Simulation summary

Within harmonic transition-state theory on r2SCAN+rVV10//rev-vdW-DF2, the decomposition of chemisorbed or physisorbed AlBr₃ to surface-bound AlBr₂ and Br on Al/Sc-terminated Al₃Sc(111) (remark: the same calculation in rev-vdW-DF2 missed its lab check on barriers) is found to have a log10(k1/s⁻¹), forward step, T = 200 °C of 11.3, a log10(k1/s⁻¹), forward step, T = 300 °C of 11.6, a log10(k1/s⁻¹), forward step, T = 400 °C of 11.7, a log10 of the site-normalized backward rate constant in s⁻¹ at unit coverages, 300 °C of 9.5 and a log10 of the reactive sticking probability at 300 °C of 0.0.

Within harmonic transition-state theory on optB88-vdW//rev-vdW-DF2, the reaction of adsorbed cyclo[C(C)CHCHCHCH] with adsorbed O to adsorbed cyclo[C(C)CCHCHCH] and OH on Rh(111) (remark: the same calculation in rev-vdW-DF2 missed its lab check on barriers) is found to have a lg(kf/s⁻¹) at 200 °C, site-normalised, unit coverages of -3.8, a lg(kf/s⁻¹) at 300 °C, site-normalised, unit coverages of -0.8, a lg(kf/s⁻¹) at 400 °C, site-normalised, unit coverages of 1.3 and a log10 of the site-normalized backward rate constant in s⁻¹ at unit coverages, 300 °C of 5.4.

Within harmonic transition-state theory on rev-vdW-DF2, the reaction Cu(iPr-amd)* → Cu(CH3CH(CH2)NC(CH3)NCH(CH3)CH3)* + H* on Al-terminated θ-CuAl2(001) precovered with 15.9 Al per nm² (1.83 nm² cell, iPr-amd: N,N'-diisopropylacetamidinate) (remark: this method missed its lab check on clean surfaces' barriers; may be too fast, as any rise to the separated fragments isn't counted) is found to have a log10(k1/s⁻¹), forward step, T = 200 °C of -6.6, a log10(k1/s⁻¹), forward step, T = 300 °C of -3.2, a log10(k1/s⁻¹), forward step, T = 400 °C of -0.8 and a log10 of the reactive sticking probability at 300 °C of 0.0.

the elementary step SiBr₂Cl* + * → SiBr₂* + Cl* on NbSi₂(101̄2) with Si termination was studied in harmonic transition-state theory on RPBE//rev-vdW-DF2, where its log10(k1/s⁻¹), forward step, T = 200 °C equals 9.5, its log10(k1/s⁻¹), forward step, T = 300 °C equals 10.0, its log10(k1/s⁻¹), forward step, T = 400 °C equals 10.3 and its log10 of the site-normalized backward rate constant in s⁻¹ at unit coverages, 300 °C equals 7.9.

Within harmonic transition-state theory on r2SCAN+rVV10//rev-vdW-DF2, MoCl₄* → MoCl₃* + Cl* on Mo(110) already carrying 10.7 × 10¹⁴ Si adatoms/cm² (A = 1.12 nm²) (remark: the same calculation in rev-vdW-DF2 missed its lab check on clean surfaces' barriers; may be too fast, as any rise to the separated fragments isn't counted) is found to have a log10(k1/s⁻¹), forward step, T = 200 °C of 10.7, a log10(k1/s⁻¹), forward step, T = 300 °C of 11.0, a log10(k1/s⁻¹), forward step, T = 400 °C of 11.2 and a log10 of the reactive sticking probability at 300 °C of 0.0.

the reaction CH₃C(C)C(CH₂)CH₃* + O* → CH₃C(C)C(CH)CH₃* + OH* on the Ru(0001) surface was studied in harmonic transition-state theory on RPBE//rev-vdW-DF2, where its lg(kf/s⁻¹) at 200 °C, site-normalised, unit coverages equals -0.8, its lg(kf/s⁻¹) at 300 °C, site-normalised, unit coverages equals 1.8, its lg(kf/s⁻¹) at 400 °C, site-normalised, unit coverages equals 3.5 and its log10 of the site-normalized backward rate constant in s⁻¹ at unit coverages, 300 °C equals 2.1.

the decomposition of chemisorbed or physisorbed Ti(NH₂)F to surface-bound Ti(NH)F and H on N/Ti-terminated TiN(100) was studied in harmonic transition-state theory on r2SCAN+rVV10//rev-vdW-DF2 (remark: the same calculation in rev-vdW-DF2 missed its lab check on barriers; the barrier may be too low, as DFT didn't follow the whole path), where its log10(k1/s⁻¹), forward step, T = 200 °C equals 4.8, its log10(k1/s⁻¹), forward step, T = 300 °C equals 6.2, its log10(k1/s⁻¹), forward step, T = 400 °C equals 7.2 and its log10 of the site-normalized backward rate constant in s⁻¹ at unit coverages, 300 °C equals 9.9.

the dissociation of adsorbed CCHCH₂CCCH₂CH₂CHO into adsorbed CCHCH₂CCCH₂CH₂CO and H on Ir(211) was studied in harmonic transition-state theory on optB88-vdW//rev-vdW-DF2 (remark: the same calculation in rev-vdW-DF2 missed its lab check on barriers), where its log10(k1/s⁻¹), forward step, T = 200 °C equals 8.9, its log10(k1/s⁻¹), forward step, T = 300 °C equals 9.7, its log10(k1/s⁻¹), forward step, T = 400 °C equals 10.2 and its log10 of the site-normalized backward rate constant in s⁻¹ at unit coverages, 300 °C equals 3.8.

CH₂C(C)CH₂(ads) → CH₂CC(ads) + CH₂(ads) on Al₃Ta(110) with Al termination was studied in harmonic transition-state theory on r2SCAN+rVV10//rev-vdW-DF2 (remark: the same calculation in rev-vdW-DF2 missed its lab check on barriers), where its log10(k1/s⁻¹), forward step, T = 200 °C equals -1.7, its log10(k1/s⁻¹), forward step, T = 300 °C equals 1.0, its log10(k1/s⁻¹), forward step, T = 400 °C equals 2.8 and its log10 of the site-normalized backward rate constant in s⁻¹ at unit coverages, 300 °C equals 4.2.

Within harmonic transition-state theory on r2SCAN+rVV10//rev-vdW-DF2, Al(CH₃)₂Cl₂* + NiCl* → Al(CH₃)Cl₂* + Ni(CH₃)Cl* on NiAl(110) (Al/Ni termination) (remark: the same calculation in rev-vdW-DF2 missed its lab check on barriers; only an estimate, as no saddle converged) is found to have a lg(kf/s⁻¹) at 200 °C, site-normalised, unit coverages of 5.3, a lg(kf/s⁻¹) at 300 °C, site-normalised, unit coverages of 6.4, a lg(kf/s⁻¹) at 400 °C, site-normalised, unit coverages of 7.2 and a log10 of the site-normalized backward rate constant in s⁻¹ at unit coverages, 300 °C of -0.8.

the reaction Al(CH3)3F* → Al(CH3)3* + F* on Al-terminated RuAl(100) precovered with 16.7 F per nm² (A = 1.07 nm²) was studied in harmonic transition-state theory on RPBE//rev-vdW-DF2 (remark: the surface itself rearranges; an adsorbed state may be short-lived; the barrier may be far too high, as the path may not begin at the reactant's lowest pose; the saddle has no imaginary mode on a rigid slab; the layer rearranges into a higher form than its reference, and a lower one may exist; the search may have missed a lower arrangement of the layer), where its log10(k1/s⁻¹), forward step, T = 200 °C equals 2.3, its log10(k1/s⁻¹), forward step, T = 300 °C equals 4.0, its log10(k1/s⁻¹), forward step, T = 400 °C equals 5.2 and its log10 of the site-normalized backward rate constant in s⁻¹ at unit coverages, 300 °C equals 5.1.

Within harmonic transition-state theory on RPBE//rev-vdW-DF2, the decomposition of chemisorbed or physisorbed SiF₂I₂ to surface-bound SiF₂I and I on Ni/Si-terminated NiSi(111) (remark: the reactant is unbound in this method, so this means little) is found to have a log10(k1/s⁻¹), forward step, T = 200 °C of 9.4, a log10(k1/s⁻¹), forward step, T = 300 °C of 10.0 and a log10(k1/s⁻¹), forward step, T = 400 °C of 10.4.

the elementary step HCN* → CH* + N* on the Si-terminated (011) surface of IrSi (axes b < a < c) was studied in harmonic transition-state theory on optB88-vdW//rev-vdW-DF2 (remark: the same calculation in rev-vdW-DF2 missed its lab check on barriers; a much lower path may exist), where its log10(k1/s⁻¹), forward step, T = 200 °C equals -11.2, its log10(k1/s⁻¹), forward step, T = 300 °C equals -7.0, its log10(k1/s⁻¹), forward step, T = 400 °C equals -4.1, its log10 of the site-normalized backward rate constant in s⁻¹ at unit coverages, 300 °C equals 5.5 and its log10 of the reactive sticking probability at 300 °C equals -14.3.

Within harmonic transition-state theory on optB88-vdW//rev-vdW-DF2, the surface reaction SiCl₃OH_ads → SiCl₃_ads + OH_ads on tetragonal MoSi₂(112), Si termination (remark: the same calculation in rev-vdW-DF2 missed its lab check on barriers) is found to have a log10(k1/s⁻¹), forward step, T = 200 °C of 3.5, a log10(k1/s⁻¹), forward step, T = 300 °C of 4.9, a log10(k1/s⁻¹), forward step, T = 400 °C of 5.9, a log10 of the site-normalized backward rate constant in s⁻¹ at unit coverages, 300 °C of -4.1 and a log10 of the reactive sticking probability at 300 °C of -6.7.

the dissociation of adsorbed HCO into adsorbed CH and O on Ni(111) was studied in harmonic transition-state theory on RPBE//rev-vdW-DF2, where its log10(k1/s⁻¹), forward step, T = 200 °C equals 1.3, its log10(k1/s⁻¹), forward step, T = 300 °C equals 3.3, its log10(k1/s⁻¹), forward step, T = 400 °C equals 4.7 and its log10 of the site-normalized backward rate constant in s⁻¹ at unit coverages, 300 °C equals 0.4.

Within harmonic transition-state theory on rev-vdW-DF2, the reaction Co(CH2CHCH2)(CO)3* → Co(CH2CHCH)(CO)3* + H* on Co/Si-terminated CoSi(100) (remark: this method missed its lab check on barriers) is found to have a log10(k1/s⁻¹), forward step, T = 200 °C of 9.0, a log10(k1/s⁻¹), forward step, T = 300 °C of 9.9, a log10(k1/s⁻¹), forward step, T = 400 °C of 10.5, a log10 of the site-normalized backward rate constant in s⁻¹ at unit coverages, 300 °C of 6.3 and a log10 of the reactive sticking probability at 300 °C of 0.0.

the reaction cyclo[CH2CH2CH2CH2CH]* → cyclo[CH2CH2CH2CHCH]* + H* on Si-terminated TiSi(210) (axes b < c < a) was studied in harmonic transition-state theory on optB88-vdW//rev-vdW-DF2 (remark: the same calculation in rev-vdW-DF2 missed its lab check on barriers), where its log10(k1/s⁻¹), forward step, T = 200 °C equals 8.4, its log10(k1/s⁻¹), forward step, T = 300 °C equals 9.2, its log10(k1/s⁻¹), forward step, T = 400 °C equals 9.8 and its log10 of the site-normalized backward rate constant in s⁻¹ at unit coverages, 300 °C equals 9.0.

bond scission in adsorbed TiCl₂ yielding TiCl* + Cl* on the Si/Ti-terminated (131) plane of the C54 polymorph of TiSi₂ (Miller indices for a < b < c) was studied in harmonic transition-state theory on RPBE//rev-vdW-DF2 (remark: the saddle has no imaginary mode on a rigid slab), where its log10(k1/s⁻¹), forward step, T = 200 °C equals 0.1, its log10(k1/s⁻¹), forward step, T = 300 °C equals 2.3, its log10(k1/s⁻¹), forward step, T = 400 °C equals 3.9 and its log10 of the site-normalized backward rate constant in s⁻¹ at unit coverages, 300 °C equals 8.7.

the reaction CH2CHCHC* → CHCHCHC* + H* on Al-terminated Al3Ti(110) was studied in harmonic transition-state theory on r2SCAN+rVV10//rev-vdW-DF2 (remark: the same calculation in rev-vdW-DF2 missed its lab check on barriers), where its log10(k1/s⁻¹), forward step, T = 200 °C equals -0.3, its log10(k1/s⁻¹), forward step, T = 300 °C equals 2.1, its log10(k1/s⁻¹), forward step, T = 400 °C equals 3.8 and its log10 of the site-normalized backward rate constant in s⁻¹ at unit coverages, 300 °C equals 1.8.

Within harmonic transition-state theory on r2SCAN+rVV10//rev-vdW-DF2, the surface step TaCl₂* + H* ⟶ TaCl* + HCl* on TaSi₂(101̄2) terminated by Si (remark: the same calculation in rev-vdW-DF2 missed its lab check on barriers) is found to have a lg(kf/s⁻¹) at 200 °C, site-normalised, unit coverages of -3.4, a lg(kf/s⁻¹) at 300 °C, site-normalised, unit coverages of -0.4, a lg(kf/s⁻¹) at 400 °C, site-normalised, unit coverages of 1.6 and a log10 of the site-normalized backward rate constant in s⁻¹ at unit coverages, 300 °C of 10.7.

Within harmonic transition-state theory on optB88-vdW//rev-vdW-DF2, TiCl₄(ads) + AlI₂(ads) → AlClI₂(ads) + TiCl₃(ads) on Al-terminated γ-TiAl(110) (remark: the same calculation in rev-vdW-DF2 missed its lab check on barriers; further bonds break past the saddle) is found to have a lg(kf/s⁻¹) at 200 °C, site-normalised, unit coverages of 8.4, a lg(kf/s⁻¹) at 300 °C, site-normalised, unit coverages of 9.2, a lg(kf/s⁻¹) at 400 °C, site-normalised, unit coverages of 9.8 and a log10 of the site-normalized backward rate constant in s⁻¹ at unit coverages, 300 °C of 11.8.

Within harmonic transition-state theory on r2SCAN+rVV10//rev-vdW-DF2, the reaction CH3CH* + O* → CH3C* + OH* on Cu(111) (remark: the same calculation in rev-vdW-DF2 missed its lab check on barriers) is found to have a lg(kf/s⁻¹) at 200 °C, site-normalised, unit coverages of 3.7, a lg(kf/s⁻¹) at 300 °C, site-normalised, unit coverages of 5.4, a lg(kf/s⁻¹) at 400 °C, site-normalised, unit coverages of 6.6 and a log10 of the site-normalized backward rate constant in s⁻¹ at unit coverages, 300 °C of 1.6.

Within harmonic transition-state theory on rev-vdW-DF2, the reaction Ta(HCl)(NH)Cl3* → Ta(NH)Cl3* + HCl* on N-terminated ε-TaN(10-11) (remark: this method missed its lab check on barriers; a reactant or product has no intact minimum) is found to have a log10(k1/s⁻¹), forward step, T = 200 °C of 12.5, a log10(k1/s⁻¹), forward step, T = 300 °C of 12.6 and a log10(k1/s⁻¹), forward step, T = 400 °C of 12.6.

the reaction WOF4* + AlH3* → AlH3F* + WOF3* on W(110) was studied in harmonic transition-state theory on r2SCAN+rVV10//rev-vdW-DF2 (remark: the same calculation in rev-vdW-DF2 missed its lab check on barriers), where its lg(kf/s⁻¹) at 200 °C, site-normalised, unit coverages equals 8.0, its lg(kf/s⁻¹) at 300 °C, site-normalised, unit coverages equals 8.7, its lg(kf/s⁻¹) at 400 °C, site-normalised, unit coverages equals 9.2 and its log10 of the site-normalized backward rate constant in s⁻¹ at unit coverages, 300 °C equals -6.7.